Calculated properties

GGA-PBEsol run on migration of H interstitials along the (11-21) twin boundary in TaN with the WC structure (remark: not checked against measurements) finished: segregation energy from the same defect in bulk TaN (negative if bound) = -0.14 eV